Q: What does r2SCAN give for Ag₂CdSiSe₃Te (#8)?
A: The electron effective mass is 0.11 electron masses.

Task: estimate the rSCAN result for LiRbK2OI2 (I4mm).
Answer: electron effective mass 0.39 electron masses

Task: estimate the rVV10 result for Ga₂Sb₂Te₅Se (#8) (remark: doubtful).
Answer: electron effective mass 0.27 electron masses

Task: estimate the LDA result for Ba₂TeCl₂ (#164).
Answer: electron effective mass 0.51 electron masses

Q: What does r2SCAN give for K2CdSiTe4 (I-42m)?
A: The electron effective mass is 0.37 electron masses.

Q: What does r2SCAN+D3(BJ) give for LiInO2 (I-42d)?
A: The electron effective mass is 0.34 electron masses.

Q: What does r2SCAN give for In₃P₂Sb (#44)?
A: The electron effective mass is 0.04 electron masses.

Q: What does LDA give for CaCd₂ZnO₄ (#74)?
A: The electron effective mass is 0.21 electron masses.

Q: What does PBEsol give for Mg₂AlGaAs₂O₂ (#7)?
A: The electron effective mass is 0.17 electron masses.

Q: What does HSE06 give for MnHgSeTe (Cm)?
A: The electron effective mass is 0.10 electron masses.

Q: What does r2SCAN give for Cs₂SiH₆ (#225)?
A: The electron effective mass is 0.44 electron masses.

Q: What does mBJ give for GeHfO₄ (#65)?
A: The electron effective mass is 0.43 electron masses.

Task: estimate the LDA+U result for sodium aluminum molybdate (#164) (remark: doubtful).
Answer: electron effective mass 2.50 electron masses

Task: estimate the AK13 result for Sb₂Sc₂Se₃STe₂ (#8).
Answer: electron effective mass 0.73 electron masses

Q: What does PBEsol give for K2BaTa2O7 (I4/mmm)?
A: The electron effective mass is 0.43 electron masses.

Task: estimate the LDA result for Pb₃Zn₃Te₄Se₂ (#1) (remark: doubtful).
Answer: electron effective mass 0.27 electron masses